formula  space group  system  measured  theory  remark  electron affinity [eV]
hexagonal InGaO3(10-10) surface  P63/mmc, hexagonal  5.8-Å-thick slab  -  PBEsol  -  5.00
tetragonal CdO(0 0 1) surface  P42/mnm, tetragonal  3.6-Å-thick slab  -  r2SCAN  -  4.55
trigonal YAgSe2(11-20) surface  P3m1, trigonal  8.3-Å-thick slab  -  HSE06@PBE  -  3.02
rhombohedral TiBi2AlO6(11-20) surface  R-3, rhombohedral  5.5-Å-thick slab  -  PBE  -  3.47
tetragonal Ga2AlAs2Sb(1 0 0) surface  I-4m2, tetragonal  4.2-Å-thick slab  -  HSE06@PBE  -  3.69
orthorhombic Cd3Se2Te(1 1 0) surface  Cmc21, orthorhombic  8.7-Å-thick slab  -  r2SCAN  -  4.00
ilmenite NaSbO3(11-20) surface  -  8.0-Å-thick slab  -  r2SCAN  -  4.69
rhombohedral In2TeSe  R3m, rhombohedral  isolated sheet, layer count 2  -  LDA  doubtful  4.49
YSc4N5  Immm  (010) surface, 4.6 Å film  -  revTPSS  -  2.63
Sb2S3  -  isolated sheet  -  PBE+D3  -  5.07
tetragonal Ga4AlP5(1 0 0) surface  I-4m2, tetragonal  3.9-Å-thick slab  -  RPBE  -  3.41
orthorhombic GeSiO4(1 0 0) surface  Cmmm, orthorhombic  6.1-Å-thick slab  -  SCAN  -  4.67
monoclinic Ge2SSe  P21/m, monoclinic  isolated sheet, 1 monolayer  -  rVV10  -  3.44
InGaSe2  P63mc  sheet, 2 layers  -  PBE+D3(BJ)  doubtful  4.72
GeS  -  neutral Ge-on-S antisite in a sheet, 32-atom cell  -  HSE06@PBE  -  4.01
InSb-I(1 1 0) surface  -  4.6-Å-thick slab  electron affinity = 4.59 eV (single crystal, (110) face, photoelectric threshold minus gap)  r2SCAN  -  3.71
wurtzite InP(10-10) surface  P63mc, hexagonal  10.7-Å-thick slab  InP (F-43m): electron affinity = 4.4 eV (300 K)  LDA  -  4.30
scheelite-type ZrGeO4(0 0 1) surface  -  5.3-Å-thick slab  -  PBE  -  3.69
trigonal YAl2N3(10-10) surface  P-3m1, trigonal  13.4-Å-thick slab  -  BLYP  -  1.79
rhombohedral TlBiS2(11-20) surface  R-3m, rhombohedral  8.3-Å-thick slab  -  PBE  -  3.23
α-MoO3  -  isolated sheet, 1 monolayer  MoO3 (Pnma): electron affinity = 6.4 eV  r2SCAN  -  6.90
SnGeSi  Cm  (010) surface, 8.4 Å film, hydrogen-capped  -  HSEsol  -  3.29
wurtzite InN(10-10) surface  P63mc, hexagonal  9.2-Å-thick slab  InN (P63mc): electron affinity = 5.8 eV  r2SCAN  -  4.74
rhombohedral SiGe(11-20) surface  R-3m, rhombohedral  d_slab = 3.9 Å, hydrogen termination  -  PBEsol  -  2.93